formula	space group	theory	remark	mean electron effective mass [m_e]
Cs2Al2N2S	C2/m	DFT-r2SCAN	-	0.55
Cs₃NbO₄	Imm2	DFT-r2SCAN	-	0.55
ScBr2I	C2/m	TASK	-	1.00
KIn₃Br₄	Cmmm	DFT-r2SCAN	doubtful	0.33
Ca₂MgTeO₆	C2/m	r²SCAN+D3(BJ)-ATM	-	0.55
KAgO₂	C2/m	PBEsol+D3	doubtful: it relaxed to a cell whose proportions differ from the given one's by over 8%	0.88
HfZrIr2As2	P-4m2	DFT-r2SCAN	doubtful: the gap is so narrow that the bands may be inverted	0.05
MgHg₃Zn₂S₂Se₄	P1	DFT (LDA)	doubtful: the gap is so narrow that the bands may be inverted	0.05